- Hf$_2$ZrSe$_6$ (space group R$\bar{3}$), neutral interstitial Zr, 36 atoms per supercell, pure elements as reference: PBE+D3(BJ) E$_f$ -1.49 eV
- Ge$_7$C (space group P3m1), neutral interstitial C, carbon-rich, 32 atoms/cell: DFT (LDA) (remark: doubtful: it includes the strain energy of another functional's geometry) E$_f$ 0.63 eV
- TiNbCN (space group R3m), neutral Nb vacancy, 28 atoms per supercell, pure elements as reference: DFT-r2SCAN E$_f$ 3.19 eV
- Sc$_2$In$_2$GaN$_5$ (space group Cm), neutral In-on-Sc antisite defect (site 1 of 2), 30 atoms per supercell, pure elements as reference: DFT-r2SCAN E$_f$ 4.53 eV